With r2SCAN+rVV10, we obtain for FrBrCl2 (R-3m, no. 166) an EFG V_zz (Cl) of 25.5 ×10²¹ V/m², a η of the EFG at Cl of 0.00, an absolute value of the nuclear quadrupole coupling constant of chlorine of 50.4 MHz and a position of the highest-frequency peak in the chlorine NQR spectrum of 25.2 MHz.

With DFT-r2SCAN, we obtain for Sr3Sn2Si2 (Immm) an EFG V_zz (Sn) of -18.2 ×10²¹ V/m², a η of the EFG at Sn of 0.36, an EFG V_zz (Si) of -3.46 ×10²¹ V/m² and a η of the EFG at Si of 0.35.

With DFT-r2SCAN, we obtain for Ni14VGe (P4/mmm, no. 123) an EFG V_zz (V) of -1.12 ×10²¹ V/m², a η of the EFG at V of 0.00, an absolute value of the nuclear quadrupole coupling constant of vanadium of 1.41 MHz, a position of the highest-frequency peak in the vanadium NQR spectrum of 0.301 MHz, an EFG V_zz (Ge) of -0.24 ×10²¹ V/m² and a η of the EFG at Ge of 0.00.

With DFT-r2SCAN, we obtain for AuAgY2 (P4/mmm, no. 123) an EFG V_zz (Y) of 1.25 ×10²¹ V/m², a η of the EFG at Y of 0.96, an EFG V_zz (Ag) of -1.99 ×10²¹ V/m² and a η of the EFG at Ag of 0.00.